r2SCAN run on orthorhombic LaCo₅P₂ (Immm, No. 71) finished: resistivity–mean free path product along the worst axis = 22.3 ×10⁻¹⁶ Ω m², charge-current spin polarization Pj = 16 %
r2SCAN run on Li2YMnSe4 (P2/m) finished: resistivity–mean free path product along the worst axis = 79.5 ×10⁻¹⁶ Ω m², charge-current spin polarization Pj = 100 %
r²SCAN+rVV10 run on tetragonal K₈SrPo₆ (I-42m, No. 121) finished: resistivity–mean free path product along the worst axis = 377 ×10⁻¹⁶ Ω m²
r2SCAN run on orthorhombic PaCr₂B₆ (Immm, No. 71) finished: resistivity–mean free path product along the worst axis = 20.4 ×10⁻¹⁶ Ω m²
r2SCAN run on La3Pt4 (R-3) finished: resistivity–mean free path product along the worst axis = 38.5 ×10⁻¹⁶ Ω m²
r2SCAN run on tetragonal Mg₃Ag₁₂Ga (P4/mmm, No. 123) finished: resistivity–mean free path product along the worst axis = 11.3 ×10⁻¹⁶ Ω m²
r2SCAN run on orthorhombic Ba₄MgSbO₈ (Cmmm, No. 65) finished: resistivity–mean free path product along the worst axis = 312 ×10⁻¹⁶ Ω m², charge-current spin polarization Pj = -100 %
r2SCAN run on Ca3NiAl3Sn2 (P-62m) finished: resistivity–mean free path product along the worst axis = 30.4 ×10⁻¹⁶ Ω m²
r2SCAN run on hexagonal Zr₄Mo₃ (P6/mmm, No. 191) finished: resistivity–mean free path product along the worst axis = 12.6 ×10⁻¹⁶ Ω m²
r2SCAN run on orthorhombic MgAg₅ (Amm2, No. 38) finished: resistivity–mean free path product along the worst axis = 11.6 ×10⁻¹⁶ Ω m²
r2SCAN run on orthorhombic RhCu₃Al₆ (Pnnm, No. 58) finished: resistivity–mean free path product along the worst axis = 19.1 ×10⁻¹⁶ Ω m²
r2SCAN run on tetragonal Sc₂HfCo₅B₂ (P4/mbm, No. 127) finished: resistivity–mean free path product along the worst axis = 77.7 ×10⁻¹⁶ Ω m², charge-current spin polarization Pj = 23 %
r2SCAN run on orthorhombic La₂NiRu (Amm2, No. 38) finished: resistivity–mean free path product along the worst axis = 60.0 ×10⁻¹⁶ Ω m²
r2SCAN run on tetragonal MgNi₇As₂ (I4/mmm, No. 139) finished: resistivity–mean free path product along the worst axis = 17.1 ×10⁻¹⁶ Ω m²
r2SCAN run on tetragonal Th₂Zn (I4/mcm, No. 140) finished: resistivity–mean free path product along the worst axis = 15.5 ×10⁻¹⁶ Ω m²
r2SCAN run on trigonal Ca₂MgGa₆ (P-3m1, No. 164) finished: resistivity–mean free path product along the worst axis = 23.9 ×10⁻¹⁶ Ω m²